Simulation summary

compound	symmetry	functional	remark	NbO–NbN mixing energy (Pm$\bar{3}$m endmembers as reference) [meV/atom]
Nb$_6$ON$_5$	#139	MACE-MPA-0 (machine-learned potential)	doubtful: the cell and its end members may not have kept one structure	8.680